Crystal, Symmetry, Functional, Remark, Result
MoZn2SrN4, Pna21, r2SCAN meta-GGA, -, mass density 5.41 g cm⁻³; energy relative to the most stable decomposition products 90 meV atom⁻¹; cohesive energy 4.21 eV atom⁻¹
Mn3NiAgBaF11, R3c, r2SCAN meta-GGA, -, bulk modulus B0 81 GPa
Rh2Mn2MgP4, P21/m, r2SCAN+rVV10, -, average volume per atom 14.3 Å^3/atom
Ag2S3O6, C2/c, "a learned potential, on a structure that the potential relaxed and DFT didn't", -, "V_MLIP (MLIP-relaxed geometry, not DFT-relaxed) 14.80 Å^3/atom; MLIP formation energy (MLIP-relaxed structure, no DFT relaxation) -0.907 eV atom⁻¹; ΔE_MLIP vs. competing phases (MLIP-relaxed, not DFT-relaxed) 103 meV atom⁻¹"
V6La6Ca4LiO26, P-3, r2SCAN meta-GGA, the magnetic order is undecided, site magnetic moment (max.) 0.58 Bohr magnetons; saturation magnetic polarisation Js 0.10 T; abs(P(EF)) 100 %; energy of the lowest non-ferromagnetic order relative to the ferromagnetic state 2 meV per magnetic atom
AlNaTe2, I222, HSE06 hybrid DFT, -, calculated minimum direct band gap 2.81 eV; calculated energy gap including spin-orbit interaction 2.79 eV
Ba2HgF6, Cmce, r2SCAN meta-GGA, -, ΔEf -3.30 eV atom⁻¹
Ni2La5SrN6(110) surface, P4/nmm, r2SCAN meta-GGA, -, surface energy 0.75 J m⁻²